Simulation summary

According to DFT-PBEsol, ScLuF₆ (space group P2/m, no. 10) has an avg. NN distance at the Sc site (8 neighbors) of 2.167 angstrom.

According to DFT-PBE, ScLuTa₂O₈ (space group P2, no. 3) has an avg. NN distance at the Sc site (8 neighbors) of 2.421 angstrom.

At the DFT (r2SCAN) level, LaScTaNbO8 (space group P2) shows an avg. NN distance at the Sc site (8 neighbors) of 2.398 angstrom.